{"compound": "CuHg2GaS4", "space_group": "I-42m", "method": "DFT-r2SCAN", "density [g/cm³]": 6.236, "mean distance to the nearest neighbour [Å]": 2.371, "lattice constant a [Å]": 5.542, "lattice constant c [Å]": 11.49, "mean distance from S to its 4 nearest neighbours [Å]": 2.435}
{"compound": "Cd₃S₂Te", "space_group": "R3m", "method": "DFT-r2SCAN", "density [g/cm³]": 5.146, "mean distance to the nearest neighbour [Å]": 2.591, "lattice constant a [Å]": 4.319, "lattice constant c [Å]": 31.70, "mean distance from the Cd site to its 4 nearest neighbours [Å]": 2.650}
{"compound": "CaCoGeSi₂", "space_group": "I4mm", "method": "DFT-r2SCAN", "density [g/cm³]": 4.651, "mean distance to the nearest neighbour [Å]": 2.390, "lattice constant a [Å]": 4.042, "lattice constant c [Å]": 9.958, "mean distance from the Co site to its 5 nearest neighbours [Å]": 2.245}
{"compound": "MgInBr2Cl", "space_group": "P4/mmm", "method": "DFT-r2SCAN", "density [g/cm³]": 3.989, "mean distance to the nearest neighbour [Å]": 2.767, "mean distance from Cl to its 2 nearest neighbours [Å]": 2.437, "mean distance from Br to its 2 nearest neighbours [Å]": 2.672}
{"compound": "Li₂CaMgBr₆", "space_group": "R3", "method": "DFT-r2SCAN", "density [g/cm³]": 3.546, "mean distance to the nearest neighbour [Å]": 2.685, "lattice constant a [Å]": 6.894, "lattice constant c [Å]": 19.04, "mean distance from Br to its 4 nearest neighbours [Å]": 2.781}
{"compound": "YHfSbO₆", "space_group": "P312", "method": "DFT-r2SCAN", "density [g/cm³]": 6.769, "mean distance to the nearest neighbour [Å]": 2.038, "lattice constant a [Å]": 5.336, "lattice constant c [Å]": 4.827, "mean distance from the Y site to its 6 nearest neighbours [Å]": 2.314}
{"compound": "Mo3TiC2Sn2", "space_group": "P3m1", "method": "DFT-r2SCAN", "density [g/cm³]": 8.396, "mean distance to the nearest neighbour [Å]": 2.324, "lattice constant a [Å]": 3.190, "lattice constant c [Å]": 13.40, "mean distance from the Mo site to its 3 nearest neighbours [Å]": 2.136}
{"compound": "SnPb₂O₆", "space_group": "C2/m", "method": "DFT-r2SCAN", "density [g/cm³]": 8.291, "mean distance to the nearest neighbour [Å]": 2.110, "lattice constant a [Å]": 15.45, "lattice constant b [Å]": 3.314, "lattice constant c [Å]": 4.933, "β of the conventional cell [°]": 94.20}
{"compound": "K₂SrPb₂Se₄", "space_group": "C2/m", "method": "DFT-r2SCAN", "density [g/cm³]": 4.954, "mean distance to the nearest neighbour [Å]": 2.927, "lattice constant a [Å]": 18.36, "lattice constant b [Å]": 4.316, "lattice constant c [Å]": 8.558, "β of the conventional cell [°]": 117.7}
{"compound": "Ir₄P₄TeSe₃", "space_group": "R3", "method": "DFT-HSE06", "density [g/cm³]": 10.37, "mean distance to the nearest neighbour [Å]": 2.350, "lattice constant a [Å]": 8.325, "lattice constant c [Å]": 10.06, "mean distance from the P site to its 4 nearest neighbours [Å]": 2.367}
{"compound": "LaZrCu₂Ga₂", "space_group": "P6̄m2", "method": "DFT-r2SCAN", "density [g/cm³]": 7.104, "mean distance to the nearest neighbour [Å]": 2.663, "lattice constant a [Å]": 4.274, "lattice constant c [Å]": 7.339, "mean distance from the La site to its 14 nearest neighbours [Å]": 3.376}
{"compound": "Ge₃Sn", "space_group": "P6̄m2", "method": "DFT-r2SCAN", "density [g/cm³]": 5.409, "mean distance to the nearest neighbour [Å]": 2.498, "lattice constant a [Å]": 4.175, "lattice constant c [Å]": 13.69, "mean distance from the Sn site to its 4 nearest neighbours [Å]": 2.657}